## RhAl (Pm-3m), vacancy-assisted Cd migration, occupying the Al lattice site, associated with a missing Al atom
RPBE on r²SCAN geometries results
remark: not checked against measurements
solute–vacancy binding energy (positive = attractive): -0.03 eV

## the gas-phase addition MoOCl4 + H2S → Mo(OH)(SH)Cl4
ωB97X-D3(BJ) results
q(Mo) (Hirshfeld, reactant 1): 0.82 e
separation between the H and S atoms of the second reactant's reacting bond: 1.34 Å
BO_Mayer(H–S) of the reacting bond in reactant 2: 0.99

## cation-deficient wurtzite Zn<sub>0.67</sub>Mg<sub>0.33</sub>O with 4.17% of cation sites vacant to compensate Ga on 8.33% of cation sites, fully relaxed, single Zn<sub>26</sub>Mg<sub>16</sub>Ga<sub>4</sub>O<sub>48</sub> SQS, single domain
r²SCAN+rVV10 results
remark: not checked against measurements
piezoelectric stress constant e33: 1.85 C/m²
piezoelectric stress constant e31: -0.61 C/m²
piezoelectric stress constant e15: -0.44 C/m²
substrate-clamped piezoelectric coefficient (e<sub>31</sub>,f): -1.91 C/m²

## Pd2Si (P-62m), interstitial Fe
optB86b-vdW on r²SCAN geometries results
remark: not checked against measurements
E<sub>sol</sub>(Fe) vs. bulk Fe: 1.01 eV

## indium zinc oxide (amorphous, 1 In per 3 Zn), O atom (bonded to 2 In and 2 Zn; 3.39 Å from the defect) at an O vacancy with one H 3.7 Å away (charge -1; as H on metal; the missing O was bonded to 4 Zn; the metals nearest to the vacant site are Zn at 1.3 Å, Zn at 1.7 Å, Zn at 1.7 Å, Zn at 2.8 Å and In at 3.3 Å)
DFT-r2SCAN results
remark: not checked against measurements; a learned potential made the glass; it may ionize in a larger cell; metals trap two of the electrons, and in HSE06 such forms are almost never as stable as charge +1; includes a lasting rearrangement of the glass; without the cell's charged background, about 0.2 eV higher per unit of positive charge; with the core hole its sign may differ
initial-state chemical shift of the O 1s binding energy from its mean in the defect-free film: -0.03 eV
initial-state ΔBE(O 1s) vs. the same atom without the defect: -0.01 eV

## Hf<sub>0.75</sub>Zr<sub>0.25</sub>O<sub>2</sub>:La (Pca2₁, 6.25% cation-site substitution, 1.56% of O sites vacant for charge balance), stress-free, single Hf<sub>23</sub>Zr<sub>7</sub>La<sub>2</sub>O<sub>63</sub> special quasirandom structure, collective polarization reversal through the Pbcm intermediate with oxygen crossing the cation planes
HSE06 on r²SCAN+rVV10 geometries results
calculated bandgap energy (at the transition state): 5.02 eV

## diamond(111), with one H on each top C atom, after adsorbing 2.3 H per nm², removal of one surface atom as CH4(g), surface area of 0.88 nm² per cell
HSE06//r²SCAN+rVV10 results
remark: not checked against measurements; a rebuilt layer, which a real surface needn't reach; an upper bound
energy required for removal at the least strongly held site found, any ligands being taken from the surface: 3.54 eV

## TaN (P-62m), Fe migration by the vacancy mechanism, on Ta's site, paired with a vacancy of Ta
DFT-r2SCAN results
remark: this method missed its lab check; may not be converged with the cell's size
activation energy of diffusion at a fixed vacancy concentration: 3.88 eV

## Hf grain-boundary diffusion in the (11-21)[1-100] symmetric tilt GB of HCP Ru
DFT-r2SCAN results
remark: this method missed its lab check
diffusion barrier of the Hf_RuV_Ru pair along [1-100]: 1.88 eV
diffusion barrier of the Hf_RuV_Ru pair along [11-2-6]: 1.88 eV

## aqueous cleavage of the Si-O bond of Si(CH<sub>3</sub>)(OH)<sub>2</sub>-OSi(OH)<sub>3</sub> (a cluster model of a low-k organosilicate) by HO<sub>2</sub>⁻ with its O-O bond intact, with 3 extra explicit water molecules and 1 M etchant, via an associative route
ωB97M-V/SMD//B3LYP-D4 results
remark: this method missed its lab check; the change with temperature is unreliable
maximum Gibbs energy rise from the reactants or any minimum to a later transition state at 80 °C: 70.3 kJ/mol
log10 of the pseudo-first-order Eyring rate constant per bond in s⁻¹ at 80 °C and 1 mol/L etchant: 2.5

## 22.4 F/nm² adsorbed on the initially bare 4H-SiC (11-20) surface, surface area of 1.07 nm² per cell
r²SCAN+rVV10 results
remark: a rebuilt layer, which a real surface needn't reach
mean atoms-in-molecules (AIM) charge by Bader partitioning for added F with Si coordination number 1: -0.86 e
average F-Si distance for added F with 1 bonded Si neighbors: 1.578 Å

## InGaZnO<sub>4</sub> (P2/m), W<sub>Ga</sub> defect, Ga and Zn ordered in rows, charge +2, spin 1/2, about Cs symmetry, nucleus: In with 6 O at 2.12 to 2.29 Å, 3.69 Å from the atom with the most spin, mean of 2 alike
PBEsol on HSE06 geometries results
remark: sensitive to the k-mesh; the isotropic part lacks core polarization
Fermi contact hyperfine parameter a of ¹¹⁵In: 149 MHz
axial component of the ¹¹⁵In hyperfine tensor, (A∥ − a<sub>iso</sub>)/2: 1.76 MHz

## β-Ga<sub>2</sub>O<sub>3</sub> (C2/m), Fe<sub>Ga</sub>-H<sub>i</sub> pair, q = 0, S = 2, 6-coordinate Ga site, mean Ga–O distance 2.00 Å, near-C1 symmetry
DFT-HSE06 results
total iron spin population: 3.71 electrons
total gallium spin population: 0.02 electrons
total hydrogen spin population: 0.00 electrons
total oxygen spin population: 0.27 electrons

## reaction Co(Me-amd)2* → Co(CH3NC(CH2)NCH3)(Me-amd)* + H* on Si-terminated CoSi2(111) precovered with 6.1 Co per nm², 1.49 nm² cell, Me-amd: N,N'-dimethylacetamidinate
harmonic transition-state theory on rev-vdW-DF2 results
remark: this method missed its lab check on clean surfaces' barriers; the program warned about an electronic state; may be too fast, as any rise to the separated fragments isn't counted
log10 of the forward rate coefficient in s⁻¹ at 200 °C: 6.7
log10 of the forward rate coefficient in s⁻¹ at 300 °C: 7.6
log10 of the forward rate coefficient in s⁻¹ at 400 °C: 8.3
log10 of the reactive sticking coefficient at 300 °C: 0.0

## TaAl3 (I4/mmm), D022 structure, in tension along [100], other stresses relaxed
DFT-r2SCAN results
remark: past the first instability in r2SCAN
effective elastic modulus of the slowest sound wave at tensile strain ε = 13.8%: 18.9 GPa

## O<sub>2</sub> on the (111) surface of rhodium precovered with 3.0 PF<sub>3</sub> species per nm², in-plane cell area 1.01 nm²
rev-vdW-DF2 results
d(O_ads–Rh_surf), shortest: 1.97 Å
r(O–O) within the adsorbate: 1.43 Å

## orthorhombic Sb<sub>2</sub>S<sub>3</sub>, Ta<sub>Sb</sub> defect, 4c site, 5-fold coordinated by sulfur, average site–S distance 2.70 Å
DD-RSH-CAM results
remark: a lower state may be missing; spin-orbit coupling matters here, and is left out; less sure for a partly filled d or f shell
(+/2+) thermodynamic transition level above the valence band edge: 1.31 eV
(+/2+) thermodynamic transition level below the conduction band edge: 0.50 eV
(−/+) thermodynamic transition level above the valence band edge: 1.46 eV
(−/+) thermodynamic transition level below the conduction band edge: 0.35 eV

## TaF<sub>4</sub>/TaSi<sub>2</sub>(10-12) (Si-terminated, Si precoverage 15.7 nm⁻²), in-plane cell area 1.53 nm²
optB88-vdW//rev-vdW-DF2 results
remark: the same calculation in rev-vdW-DF2 missed its lab check on clean surfaces; the surface itself rearranges; the layer rearranges into a lower form than its reference; the layer is metastable
E<sub>ads</sub> (negative if bound): -1.88 eV

## S adsorbed on clean TiN(100), coverage 5.6 nm⁻², surface area of 0.71 nm² per cell
r²SCAN+rVV10 results
remark: a rebuilt layer, which a real surface needn't reach; from a provisional projection
⟨ICOHP⟩ of intact Ti–N back bonds, before modification, surface Ti sites taking up 1 added S: -3.52 eV
final-state average ICOHP of the unbroken back bonds to N of surface Ti atoms having 1 added S neighbors: -2.91 eV

## amorphous indium gallium zinc oxide with an atomic ratio of In:Ga:Zn = 1:3:6, Ga atom (bonded to 4 O; 2.43 Å from the defect) at interstitial H (charge -1; as a hydroxyl; nearest metals Zn at 2.4 Å, Ga at 2.4 Å, Ga at 2.6 Å, Ga at 2.8 Å and Zn at 3.1 Å)
LAK on r²SCAN geometries results
remark: such values missed their lab check; a learned potential made the glass; metals trap two of the electrons, and in HSE06 such forms are almost never as stable as charge +1
C_Q(⁷¹Ga): -25.8 MHz

## wurtzite-type ZnO(10-10), clean surface, ligand transfer O* + WOF4 → O-WOF3* + F*, which hands F to a top Zn atom (originally bonded to 3 O), surface area of 1.34 nm² per cell
r²SCAN+rVV10 results
interatomic F-Zn distance in the activated complex (bond made by the reaction): 2.30 Å
interatomic W-O distance in the activated complex (bond made by the reaction): 1.84 Å
tungsten-fluorine distance in the transition-state geometry, for the bond that breaks: 2.58 Å
lower bound on the imaginary frequency of the transition state: 111 cm^-1

## Ti<sub>2</sub>AlC (P6<sub>3</sub>/mmc), Pt<sub>i</sub> defect
RPBE on r²SCAN geometries results
remark: not checked against measurements
E<sub>sol</sub>(Pt) vs. bulk Pt: -0.74 eV

## HfZrO4 (Pc), Ga on Hf's site next to interstitial H, an ordered alloy, in its lowest form at each charge
DFT-r2SCAN results
remark: not checked against measurements
(2−/0) thermodynamic transition level above the valence band edge: 3.48 eV
pressure coefficient of the (0/-2) transition level relative to the valence band maximum: 7 meV/GPa
pressure dependence of the (0/-2) level depth below E<sub>C</sub>, d(E<sub>C</sub> − E<sub>T</sub>)/dP: 6 meV/GPa

## a single Pb adatom on bare α-Al2O3(0001)
HSE06+D3(BJ)//r²SCAN+rVV10 results
remark: the same calculation in r2SCAN+rVV10 missed its lab check on metal adatoms
energy change on adsorbing an isolated atom on the surface (negative if bound): -1.698 eV